Computed values

1. 1T-Se2Ta (No. 164): r2SCAN+D3(BJ) formation energy -0.90 eV per atom
2. SrTe3 (P-421m): DFT (r2SCAN) formation energy -0.93 eV per atom
3. monoclinic As3BiRu2 (No. 6): DFT-PBEsol formation energy -0.22 eV per atom
4. TaBAsO (P4/nmm): vdW-DF-cx (remark: doubtful: it includes the strain energy of another functional's geometry) formation energy -0.30 eV per atom